Calculated properties

With RPBE ΔSCF on r2SCAN+rVV10 geometries, we obtain for a surface Ru atom (bonded to 6 Al and 4 Ru, and to 2 C of the adsorbate; 0.2 Å above the adsorbate-free surface's top heavy atom; one of 2 alike) beside intact adsorbed CpH on clean (110) surface of RuAl (at a coverage of 1.00/nm²) (remark: its lab check passed, but had no case like this) a Ru 3d5/2 binding energy shift relative to the substrate peak of 0.28 eV.